According to PBEsol, InGaAlN3 [Cm] has a shortest distance from N to its first shell of neighbours of 1.869 Å and a longest distance from N to its first shell of neighbours of 2.147 Å. According to PET-OMat-S (machine-learned potential), NbTi2VO8 [Cmm2] has a lowest optical phonon at the zone centre (negative if imaginary) of 13.36 cm⁻¹. At the GLLB-SC level, ZrCl4 [P2/c] (remark: doubtful) shows a hole mass (harmonic mean over directions) of 1.990 m_e. At the rev-vdW-DF2 level, InAgO [Pma2] shows a density of states within about 0.4 eV of the Fermi level of 0.151 states/eV per atom.